- CaMg2Sn2 (P4/nmm, #129): r2SCAN reflectivity at 450 nm 61 %, reflectivity at 550 nm 52 %, reflectivity at 633 nm 46 %, reflectivity at 650 nm 46 %
- Mg3Ag2In3 (R32, #155): r2SCAN reflectivity at 450 nm 80 %, reflectivity at 550 nm 78 %, reflectivity at 633 nm 76 %, reflectivity at 650 nm 75 %